## (100)-oriented CsRbBr<sub>2</sub>F<sub>2</sub> surface (space group I4mm), d<sub>slab</sub> = 10.4 Å
HSEsol+SOC results
calculated minimum vertical band gap: 3.280 eV

## (100)-oriented Pb<sub>4</sub>S<sub>2</sub>SeTe surface (space group C2/m), d<sub>slab</sub> = 7.0 Å
DFT (LDA) results
conduction band minimum below the vacuum level: 4.9 eV